DFT results

- O5Rb3Re (P-1): r2SCAN0 total (electronic + ionic) dielectric constant 6.4